Simulation summary

r²SCAN+rVV10 run on two Sc atoms substituting for Ga, paired, at the 180° domain wall on (101̄0) in wurtzite GaN, the zigzag inversion boundary IDB*, charge 0, defect at (0.333, 0.667, 0) and (-0.667, -0.333, 0) of the non-polar parent's cell, one defect per 99 Å² of wall finished: min. Sc bond length (most stable DW site) = 2.04 angstrom, Sc Bader charge at the energetically favored wall site = 1.89 e, shortest bond length of Sc in the energetically favored domain = 2.04 angstrom, Bader charge on Sc in the energetically favored domain = 1.89 e
r²SCAN+rVV10 run on cluster of 2 Cu atoms on TiN(111) where the next N layer is replaced in full by F, lowest heaped or upright form (remark: an idealized termination) finished: shortest Cu-Cu internuclear distance in the cluster = 2.18 angstrom, shortest adsorbate–F(surface) distance = 2.04 angstrom, overall charge state of the cluster from Bader charge analysis = 0.10 e, cluster net spin magnetic moment from Hirshfeld analysis = 0.0 μ_B, energy to detach the cluster from the support with its shape held frozen (positive if bound) = 0.53 eV
ωB97M-V//r²SCAN+rVV10 run on F-terminated m-HfO₂(1̄11) (18.3 F nm⁻²), ligand transfer F* + Hhfac → hfac* + HF, which hands hfac to a top Hf atom (originally bonded to 5 F and 3 O), 1.31 nm² cell (remark: r2SCAN+rVV10 missed its lab check on barriers; the barrier may be largely the molecule's release from another site; the starting site has a lower form; the surface is metastable, as it has a lower form) finished: activation energy from the adsorbed state = 1.18 eV, transition-state energy relative to the separated reactants = 0.29 eV, reverse activation energy from an intermediate = 0.98 eV
BEEF-vdW + harmonic transition-state theory on rescaled rev-vdW-DF2 geometries and vibrations run on near-surface H out-diffusion in tetragonal MoSi₂(112) (Si-terminated), 1.2 H atoms/nm², from its most stable site up to 2.15 Å deep to that on the surface, no tunneling (remark: not checked against measurements) finished: log₁₀ k (T = 200 °C, k in s⁻¹) = 8.0, log₁₀ k (T = 300 °C, k in s⁻¹) = 8.9, log₁₀ k (T = 400 °C, k in s⁻¹) = 9.6
transition-state theory on optB88-vdW//r²SCAN+rVV10 run on OH-terminated amorphous SiO₂ (4.1 OH nm⁻²), reaction Ru(tmm)(CO)3 → Ru(tmm)(CO)2* + CO (Ru(tmm)(CO)3 = tricarbonyl(trimethylenemethane)ruthenium) at a full inhibitor layer of trimethoxy(propyl)silane (bound by Si(nPr)(OMe)3 + H* → SiC5H13O2* + CH4O; 2.8 per nm²), 1.45 nm² cell, gas at 10 Pa (remark: not checked against measurements; a structure isn't fully relaxed; from a constrained structure, not a true saddle; one patch of a glass that a learned potential made; the final products' energy is unknown; the slab has a lower form; with estimated vibrations) finished: common logarithm of the net per-site reaction rate in s⁻¹ at 150 °C, competition from other reactions ignored = -72.1, common logarithm of the net per-site reaction rate in s⁻¹ at 250 °C, competition from other reactions ignored = -58.6, common logarithm of the net per-site reaction rate in s⁻¹ at 350 °C, competition from other reactions ignored = -49.5
HSE06 on r²SCAN geometries run on amorphous In-Ga-Zn-O (In:Ga:Zn = 4:2:3), Zn atom (bonded to 4 O at 1.90 to 2.09 Å), defect-free, quenched sample 3 (remark: such values missed their lab check; a learned potential made the glass) finished: C_Q(⁶⁷Zn) = 20.2 MHz
rev-vdW-DF2//r²SCAN+rVV10 run on bare C54-TiSi2(001), reaction Si-[C3H9Si]* + Hf(NMe2)4 → Si-Hf(NMe2)3* + [C3H9Si]NMe2* (Hf(NMe2)4 = tetrakis(dimethylamido)hafnium) at a full inhibitor layer of (dimethylamino)trimethylsilane (bound by SiMe3(NMe2) → SiC3H9* + C2H6N*; 1.3 per nm²), 1.57 nm² cell (remark: not checked against measurements; other bonds change too; the slab has a lower form) finished: transition-state energy relative to the separated reactants = 1.38 eV, activation barrier from the adsorbed state = 2.01 eV, reaction energy to the adsorbed products, relative to the separated reactants = -0.27 eV
hybrid DFT (HSE06) run on Cu_Hf in free-standing monolayer 1T-HfS₂ (remark: a lower bound, as the guest's own compounds aren't counted; not checked against measurements) finished: formation energy at q = 0 under hafnium-rich conditions with face-centered cubic copper as the Cu source = 6.89 eV, formation energy at q = 0 under sulfur-rich conditions with face-centered cubic copper as the Cu source = 1.58 eV
DFT (r2SCAN) run on B2 ZrRu [Pm3̄m, #221], r2SCAN structure finished: ⟨v_F⟩ = 8.13 ×10⁵ m/s
hybrid DFT (HSE06) run on α-Al₂O₃ [R3̄c, #167], Rh_Al center, net spin 0 μB at charge 0 and 1 μB at charge -1 finished: mass-weighted structural difference ΔQ = (Σ m_i ΔR_i²)^½ between charge states 0 and -1 = 1.53 amu^½ Å, ΔR_max between charge states 0 and -1 = 0.19 angstrom
hybrid DFT (HSE06) run on N on O's site with added H near the interface of amorphous Al2O3 on bixbyite In2O3(001), 0.1 Å into the bixbyite In2O3 from interface 1 (remark: one site in one model) finished: spin-only total magnetic moment of the supercell, charge state 0 = 0.00 μ_B
DD-PBE0 on r²SCAN geometries run on an extra Mo atom in hydrogenated amorphous silicon nitride (SiN:H) with 20% H, charge +3, Fermi level at mid-gap, mean over cells' lowest sites (remark: not checked against measurements; the glass is a bond-switching model; the guest binds to a flaw of the glass in some cells) finished: solution energy referenced to the isolated Mo atom = -0.23 eV
PBEsol on r²SCAN+rVV10 geometries run on a free-standing (100) film of 6 cation layers cut from polar orthorhombic (Pca21) Hf0.5Zr0.5O2, polar axis c, Hf and Zr in alternate planes, 1×2 cell, bare, doped with 1 La for Hf and 1 interstitial H per 51 Å² cell, dopants in the outermost cation layer at the face with the lower vacuum level before doping (remark: the same calculation in r2SCAN+rVV10 missed its lab check; the doped film is only metastable) finished: segregation energy, E(La at site) − E(La at slab centre) = -2.341 eV per La
r²SCAN+rVV10 run on clean Si(111)-2×2 with adatoms, gain peak (mostly the symmetric P-H stretch of PH2 bonded to Si) in the infrared difference spectrum (after less before, reacting groups only, field normal to the surface, 20 cm-1 line width) of the step PH3(g) → PH2* + H* (at an adatom and the nearest rest atom (bare Si and bare Si)), 1.5 nm² cell (remark: the product may have lower forms) finished: vibrational frequency in the harmonic approximation = 2350 1/cm
optB88-vdW//r²SCAN+rVV10 run on Pt(111) (clean surface), reaction [C2H5O]* + Ru(tmm)(CO)3 → [C2H5O]Ru(tmm)(CO)2* + CO (Ru(tmm)(CO)3 = tricarbonyl(trimethylenemethane)ruthenium) at a full inhibitor layer of ethanol (bound by EtOH → C2H5O* + ½ H2; 4.2 per nm²), 1.67 nm² cell (remark: not checked against measurements; an unconfirmed saddle; the reference layer relaxed to a lower form) finished: transition-state energy relative to the separated reactants = 1.00 eV, activation barrier from the adsorbed state = 1.58 eV
DFT (PBEsol) run on single Mg adatom on the W(110) surface, unreacted with the surface (remark: the same calculation in r2SCAN+rVV10 missed its lab check) finished: binding energy relative to the free atom (positive = bound) = 2.27 eV